Crystal & Symmetry & System & Functional & Remark & Phononic thermal conductivity at 300 K with 1 × 10²¹ defects per cubic centimetre [W/m-K] \\
\hline
3C-SiC & F-43m & Y on Si's site, charge -1, no free-carrier scattering & PBEsol (partly with r2SCAN force constants) + T-matrix and Boltzmann transport & the same calculation in r2SCAN missed its lab check on dopants that give free carriers; the defect's scattering is probably a little low; may not be converged in the phonon mesh; rough, as it's largely extrapolated to long waves; from a small supercell, whose images affect the defect strongly & 62.9 \\